Simulation summary

crystal  symmetry  theory  result
LuSiB  P-6m2  PBEsol  ρ 8.66 g/cm^3; energy relative to the most stable decomposition products -4 meV per atom; total DOS at the Fermi energy 0.15 per eV per atom
Y15AlGe16O56  Cm  r2SCAN  ρ 5.87 g/cm^3; energy relative to the most stable decomposition products 9 meV per atom; E_coh 6.08 eV/atom